Computed values

compound, symmetry, system, theory, "relative permittivity εr (static, AMSET input)", effective polar optical phonon energy [meV]
SrCuP₃, No. 19, "temperature: 600, bands: hse06, carriers: holes, doping: 19", phonons at Γ and the response to a field (r²SCAN), 17.4, 19
CsSnSb, No. 156, "temperature: 600, bands: hse06, carriers: holes, doping: 19", phonons at Γ and the response to a field (r²SCAN), 13.6, 10
Tl₂CuCdScTe₄, No. 12, -, phonons at Γ and the response to a field (r²SCAN), 29.9, 11
Cu₄SnP₁₀, No. 160, "temperature: 600, bands: hse06, carriers: electrons, doping: 19", phonons at Γ and the response to a field (r²SCAN), 16.0, 12
MgSb2O4, P42/mbc, "temperature: 900, bands: hse06, carriers: electrons, doping: 19", phonons at Γ and the response to a field (r²SCAN), 9.1, 51
NaSiB3, Pnma, "temperature: 300, bands: hse06, carriers: electrons, doping: 19", phonons at Γ and the response to a field (r²SCAN), 13.0, 27
CdAs₂Cl₂, No. 166, "temperature: 900, bands: hse06, carriers: electrons, doping: 19", phonons at Γ and the response to a field (r²SCAN+D4), 7.7, 25
monoclinic ZnAs₂, -, "temperature: 900, bands: hse06, carriers: electrons, doping: 19", phonons at Γ and the response to a field (r²SCAN), 12.8, 22
Ag2InGaTe4, I-4, "temperature: 900, bands: hse06, carriers: electrons, doping: 19", phonons at Γ and the response to a field (r²SCAN+rVV10), 12.1, 21
BiTe₄I, No. 156, "temperature: 600, bands: hse06, carriers: holes, doping: 19", phonons at Γ and the response to a field (r²SCAN), 64.6, 16
Hg3ZnS4, Pmn21, -, phonons at Γ and the response to a field (r²SCAN+rVV10), 16.3, 25
ordered Sn₀.₅Ge₀.₅Te₀.₅S₀.₅, No. 160, "temperature: 300, bands: hse06, carriers: holes, doping: 19", phonons at Γ and the response to a field (r²SCAN+rVV10), 59.2, 25
BiInTe, No. 62, "temperature: 600, bands: hse06, carriers: electrons, doping: 19", phonons at Γ and the response to a field (r²SCAN), 16.5, 17
ordered TlIn₀.₅Al₀.₅Te₂, No. 125, "temperature: 600, bands: hse06, carriers: electrons, doping: 19", phonons at Γ and the response to a field (r²SCAN+rVV10), 31.5, 8
NaAlSn₅, No. 1, "temperature: 900, bands: hse06, carriers: electrons, doping: 19", phonons at Γ and the response to a field (r²SCAN+rVV10), 19.6, 10
CaSnN2, R-3m, "temperature: 300, carriers: electrons, doping: 19", phonons at Γ and the response to a field (r²SCAN+rVV10), 20.3, 75